First-principles data

| Crystal | System | Functional | Remark | Nuclear quadrupole coupling constant C_Q of ¹⁷O [MHz] |
|---|---|---|---|---|
| amorphous InGaZnO4 (cooled at 3 K/ps) | O atom (bonded to 2 In, 1 Ga and 1 Zn at 1.85 to 2.52 Å), defect-free, quenched sample 8 | HSE06 on r2SCAN geometries | such values missed their lab check; a learned potential made the glass | 3.32 |